formula; space group; method; bulk modulus [GPa]
ordered Si0.5Ge0.5; P3m1; GGA-PBEsol; 81
CuPdTi4; P4/mmm; MACE-MPA-0 (machine-learned potential); 89